First-principles data

porous carbon-doped oxide (SiCOH) with a methyl-to-silicon ratio of 2:3 (Si<sub>27</sub>C<sub>18</sub>O<sub>45</sub>H<sub>54</sub> supercell), one N2 molecule, at the TS, bottleneck of one cell, d(center–nearest atom) = 2.56 Å in the unperturbed host, guest–host d<sub>min</sub> = 2.81 Å for N···H / r2SCAN+rVV10 (remark: the glass is a bond-switching model; a lower path may be missing; the top is approximate, as no saddle converged) / highest harmonic frequency of the guest (host atoms fixed): 2500 cm^-1 / 2nd highest harmonic frequency of the guest (host atoms fixed): 80 cm^-1 / 3rd highest harmonic frequency of the guest (host atoms fixed): 80 cm^-1 / 4th largest harmonic wavenumber of the guest species with the host immobilized: 70 cm^-1 / 5th largest harmonic wavenumber of the guest species with the host immobilized: 40 cm^-1
amorphous organosilica (SiCOH) with a quarter of its siloxane linkages replaced by Si-CH<sub>2</sub>-Si (represented by Si<sub>32</sub>C<sub>16</sub>O<sub>48</sub>H<sub>32</sub>), one CH4 molecule, at rest in the lowest-energy site of one cell, centered 2.69 Å from the nearest atom of the pristine glass, shortest H–H contact 2.36 Å / r2SCAN+rVV10 (remark: the glass is a bond-switching model) / 13th largest harmonic wavenumber of the guest species with the host immobilized: 110 cm^-1 / 14th largest harmonic wavenumber of the guest species with the host immobilized: 100 cm^-1 / 15th largest harmonic wavenumber of the guest species with the host immobilized: 70 cm^-1
regular-density glassy SiO<sub>2</sub> (structure created by bond switching), one Ar atom, single-cell bottleneck in a ring containing 12 silicon and 12 oxygen atoms, center-to-nearest-atom distance 2.53 Å in the pristine glass, closest approach 2.74 Å between Ar and O, evaluated at the transition state / r2SCAN+rVV10 (remark: the glass is a bond-switching model) / highest harmonic frequency of the guest (host atoms fixed): 200 cm^-1 / 2nd highest harmonic frequency of the guest (host atoms fixed): 110 cm^-1
glassy Ta<sub>3</sub>N<sub>5</sub>, one H2O molecule, guest stationary in the most stable position of one cell, its centre 2.43 Å from the nearest atom of the empty glass, nearest guest–host pair H–N at 1.54 Å / r2SCAN+rVV10 (remark: a learned potential made the glass; for the intact gas, which may also react with the glass) / 7th largest harmonic wavenumber of the guest species with the host immobilized: 450 cm^-1 / 8th largest harmonic wavenumber of the guest species with the host immobilized: 270 cm^-1 / 9th largest harmonic wavenumber of the guest species with the host immobilized: 150 cm^-1